First-principles data

Li4ZrTi3Pd4In4 [P-43m], temperature: 300, mass of: Zr, mass: 47.9 | Boltzmann equation in PET-MAD, on a structure that the potential relaxed and DFT didn't, with Zr's mass set to 47.9 | 4ph share of the total scattering rate of heat-carrying phonons at 300 K (phonon BTE with an ML potential, mass substitution on one element): 6.5 % | phonon mean free path at 50% cumulative lattice thermal conductivity at 300 K (BTE, machine-learning potential, one element's mass changed): 30.6 nm | κL along a at 300 K (MLIP + BTE, one element's mass changed): 3.43 W/(m·K) | κL along b at 300 K (BTE, MLIP, one element's mass modified): 3.43 W/(m·K) | c-axis lattice thermal conductivity κl at T = 300 K from Boltzmann transport with a machine-learning force field (MLFF) and a modified mass for one atomic species: 3.43 W/(m·K)
Sr3PtGe2Te3O18 [P312], temperature: 300, mass of: Pt, mass: 72.6 | Boltzmann equation in PET-MAD, on a structure that the potential relaxed and DFT didn't, with Pt's mass set to 72.6 | 4ph share of the total scattering rate of heat-carrying phonons at 300 K (phonon BTE with an ML potential, mass substitution on one element): 3.6 % | phonon mean free path at 50% cumulative lattice thermal conductivity at 300 K (BTE, machine-learning potential, one element's mass changed): 28.3 nm | κL along a at 300 K (MLIP + BTE, one element's mass changed): 8.62 W/(m·K) | κL along b at 300 K (BTE, MLIP, one element's mass modified): 8.62 W/(m·K) | c-axis lattice thermal conductivity κl at T = 300 K from Boltzmann transport with a machine-learning force field (MLFF) and a modified mass for one atomic species: 3.93 W/(m·K)